Calculations on MoW2Si2 [P4/mbm, no. 127] with PBEsol yield a bulk modulus of 258 GPa.
With PBEsol, we obtain for Ga2NbTi2 [P4/mbm, no. 127] a bulk modulus of 143 GPa.
Calculations on CaMnWO6 [P312] with r2SCAN yield a bulk modulus of 119 GPa.
With LDA, we obtain for Zn2CdMn [I4/mmm, no. 139] a bulk modulus of 108 GPa.
With SevenNet-0 (machine-learned potential), we obtain for Cu5Ni3 [Cmmm] a bulk modulus of 159 GPa.
With r2SCAN, we obtain for Pd2ZrZn [P63/mmc, no. 194] (using the MgZrPd2 cell parameters) a bulk modulus of 117 GPa.
With PET-MAD-S 1.6 (machine-learned potential), we obtain for Ga4Zn2YCa [Amm2, no. 38] a bulk modulus of 64 GPa.
Calculations on ordered SnS0.2Se0.8 [C2/m, no. 12] with SevenNet-0 (machine-learned potential) yield a bulk modulus of 49 GPa.